Calculated properties

## atomic F on the Al-terminated RuAl(100) surface, the most weakly bound atom of an adsorbed layer of 9.8 F atoms/nm² (7 per cell), with the others left on the surface, most stable site
rev-vdW-DF2 results
F vib. freq. (fixed host, min. of 3 modes): 137 cm-1
F local vibrational mode (LVM) frequency, middle of three, host frozen: 208 cm-1
wavenumber ν̃ of the highest of three localised fluorine vibrations in a static lattice: 400 cm-1

## F(ads) on the Mo (100) facet, 8 F* per cell, areal density 10.1 nm⁻², weakest-binding F at its minimum-energy site, other F* staying adsorbed
rev-vdW-DF2 results
F vib. freq. (fixed host, min. of 3 modes): 163 cm-1
F local vibrational mode (LVM) frequency, middle of three, host frozen: 235 cm-1
wavenumber ν̃ of the highest of three localised fluorine vibrations in a static lattice: 371 cm-1